Simulation summary

crystal; symmetry; system; functional; result
MgZnSSe; R3m; -2.4% biaxial strain in the (10-10) plane; PET-OMat-S+D3(BJ) (machine-learned potential); "energy relative to the unstrained cell 7.676 meV/atom; mean in-plane stress, positive in tension -2.280 GPa"
rhombohedral InGa4As2Sb3; R3m, no. 160; +1.5% uniaxial strain along [0001], other dimensions held; HSE; "energy relative to the unstrained cell 2.260 meV/atom; uniaxial stress, positive in tension 1.717 GPa"
monoclinic PbSnSSe; P2/m, no. 10; -1.6% biaxial strain in the (010) plane; r²SCAN; "energy relative to the unstrained cell 4.419 meV/atom; mean in-plane stress, positive in tension -1.614 GPa"
In3Al2As3Sb2; R3m; +3% biaxial strain in the (10-10) plane; HSE12s+SOC; "energy relative to the unstrained cell 17.86 meV/atom; mean in-plane stress, positive in tension 3.231 GPa"